{"formula": "amorphous In-Ga-Zn oxide (In:Ga:Zn = 4:2:3)", "case": "O atom (bonded to 2 In and 2 Ga at 1.89 to 2.42 Å), defect-free, quenched sample 4", "xc": "DFT (r2SCAN)", "remark": "such values missed their lab check; a learned potential made the glass", "¹⁷O quadrupolar coupling constant C_Q [MHz]": -2.11, "asymmetry η_Q of the quadrupole coupling tensor": 0.66}